{"formula": "AlN", "case": "complex of Al-site Li and Al-site Y, charge -1, spin 1/2, about Cs symmetry, nucleus: Li with 4 N at 1.95 to 2.18 Å, part of the defect, 2.18 Å from the atom with the most spin", "xc": "HSE", "isotropic ⁷Li hyperfine coupling a [MHz]": -6.77, "axial ⁷Li hyperfine coupling b (A∥ = a + 2b) [MHz]": 2.55, "quadrupole coupling eQVzz/h of ⁷Li [MHz]": -0.33, "field-gradient asymmetry η": 0.26, "net spin on the atom (in its Voronoi cell) [electrons]": 0.012, "net s spin on the atom (in its PAW sphere) [electrons]": -0.001}
{"formula": "GaN", "case": "complex of N-site As and Ga-site Li, charge -1, spin 1/2, about C3v symmetry, nucleus: Li with 3 N at 1.96 Å, 1 As at 2.39 Å and 3 Ga at 2.64 Å, part of the defect, 2.39 Å from the atom with the most spin", "xc": "HSE", "isotropic ⁷Li hyperfine coupling a [MHz]": -4.43, "axial ⁷Li hyperfine coupling b (A∥ = a + 2b) [MHz]": 2.12, "quadrupole coupling eQVzz/h of ⁷Li [MHz]": -0.40, "field-gradient asymmetry η": 0.00, "net spin on the atom (in its Voronoi cell) [electrons]": 0.042, "net s spin on the atom (in its PAW sphere) [electrons]": -0.001}
{"formula": "monoclinic Ga₂O₃", "case": "complex of Ga-site Fe and Ga-site Li, charge -2, spin 5/2, on the Ga site with 6 O at a mean 2.00 Å and the Ga site with 6 O at a mean 2.00 Å, about C1 symmetry, nucleus: Li with 6 O at 1.98 to 2.28 Å, part of the defect, 2.96 Å from the atom with the most spin", "xc": "DD-PBE0 on HSE06 geometries", "isotropic ⁷Li hyperfine coupling a [MHz]": 0.31, "axial ⁷Li hyperfine coupling b (A∥ = a + 2b) [MHz]": 1.09, "quadrupole coupling eQVzz/h of ⁷Li [MHz]": 0.07, "net spin on the atom (in its Voronoi cell) [electrons]": 0.001}